DFT results

HSE06 hybrid DFT gives a neutral H interstitial in PtPd3 [I4/mmm] (32-atom cell) a density of states within about 0.4 eV of the Fermi energy of 1.197 states/eV per atom.